Calculated properties

Within DD-PBE0 on HSE06 geometries, C replacing O next to F replacing O in c-indium oxide (charge 0, spin 1/2, about C1 symmetry, nucleus: In with 5 O at 2.18 to 2.21 Å and 1 C at 2.33 Å, 2.33 Å from the atom with the most spin) (remark: this charge is never the stable one) is found to have a quadrupolar coupling constant CQ of ¹¹⁵In of 157 MHz and a net spin within the atom's Voronoi cell of 0.057 electrons.